Calculated properties

When AuGaS<sub>2</sub> (space group I-42m) is calculated with SevenNet-l3i5 (machine-learned potential), the formation energy from the elements is -0.40 eV atom⁻¹.
We ran LDA on SnCdS2 (space group P4/mmm) and found that its formation energy from the elements is -0.54 eV atom⁻¹.
When Cs2Sb2SeTe3 (space group P1) is calculated with MACE-MPA-0 (machine-learned potential), the formation energy from the elements is -0.60 eV atom⁻¹.
When MgSiP<sub>2</sub> (space group Cm) is calculated with TPSS (remark: doubtful: it includes the strain energy of another functional's geometry), the formation energy from the elements is -0.41 eV atom⁻¹.
We ran r²SCAN on Li<sub>2</sub>ZnSiS<sub>2</sub>Te<sub>2</sub> (space group C2) and found that its formation energy from the elements is -0.87 eV atom⁻¹.
When La<sub>3</sub>YSb<sub>4</sub> (space group Cmmm) is calculated with r2SCAN+rVV10 (remark: doubtful: it includes the strain energy of another functional's geometry), the formation energy from the elements is -1.49 eV atom⁻¹.
When Cu<sub>4</sub>Co<sub>4</sub>Pt<sub>2</sub>MnNi (space group I4/mmm) is calculated with r²SCAN, the formation energy from the elements is 0.00 eV atom⁻¹.
When TiAuB (space group P-3m1) is calculated with HSE06 (remark: doubtful: it includes the strain energy of another functional's geometry), the formation energy from the elements is -0.69 eV atom⁻¹.